## zinc telluride, oxygen interstitial
HSE06 hybrid DFT results
closest oxygen–zinc distance, charge state 0: 1.88 Å
closest oxygen–zinc distance, charge state -2: 2.01 Å

## zinc selenide, oxygen incorporated on the selenium sublattice
DD-RSH-CAM results
closest oxygen–zinc distance, charge state 0: 2.07 Å
off-center displacement of O (charge state 0): 0.01 Å